First-principles data

Crystal & Space group & System & Functional & Result \\
\hline
Y4Mg3Ag10 & Cmce & - & r2SCAN, with independent particles & thin-film extinction coefficient (k) at λ = 193 nm 1.66; n (film, λ = 193 nm) 1.05 \\
orthorhombic B$_{6}$LiSi$_{3}$ & Cmce & - & DFT (r2SCAN) & bulk modulus B$_{0}$ 140 GPa \\
rhombohedral B$_{3}$BeCrO$_{7}$ & R3m & - & r2SCAN+U & volume per atom 8.2 Å3/atom \\
PbCd2TiO6 & R3 & - & hybrid DFT (HSE06) & calculated bandgap energy 2.44 eV \\
Cs2RbKHf2Mo2N8 & Pca21 & - & hybrid DFT (HSE06) & ΔE$_{f}$ -0.76 eV per atom \\
rhombohedral GaSe$_{3}$Si & R$\bar{3}$ & - & G₀W₀@r2SCAN (with r2SCAN's spin-orbit coupling added) & calculated spin-orbit-corrected G0W0 minimum direct gap 1.87 eV; calculated difference between the direct and fundamental band gaps (G0W0+SOC) 0.29 eV \\
stannite Cu$_{2}$GeTe$_{4}$Zn & - & temperature: 300, bands: hse06, doping: 20 & r2SCAN's bands fitted to HSE06's (with spin-orbit coupling) & band gap (+) or band overlap (−) of the band structure used, in HSE06 with SOC 0.20 eV \\
orthorhombic Os$_{4}$Ru$_{4}$Sn$_{3}$Ta$_{4}$Ti$_{3}$W$_{12}$ & Amm2 & - & DFT (r2SCAN) & volume per atom 15.9 Å3/atom \\
LiIn2S4 & Fd-3m & - & r2SCAN+rVV10 & bulk modulus B$_{0}$ 54 GPa \\
monoclinic Sb$_{4}$Se$_{5}$Te & P2$_{1}$ & (111) surface plane & r2SCAN+rVV10 & surface energy σ 0.38 J/m² \\
monoclinic O$_{5}$Sb$_{2}$Ti & P2$_{1}$/m & - & HSE06, of the electrons alone, at long wavelengths & birefringence magnitude 0.186; refractive index n 1.840 \\
cubic AlHf$_{4}$Se$_{8}$ & F$\bar{4}$3m & - & r2SCAN+rVV10 & magnetization M 0.00 μB per atom \\
ZnCrTe2 & I-42d & (100) surface & DFT (r2SCAN) & work function 4.96 eV \\
tetragonal Si$_{4}$TaW & P4/nmm & (106) surface plane & DFT (r2SCAN) & work function 4.38 eV \\
RbTe2O6 & R-3m & - & hybrid DFT (HSE06) & calculated lowest direct bandgap 1.72 eV \\
LiPd3H4 & Pbam & (201) surface & DFT-PBEsol & work function 4.76 eV \\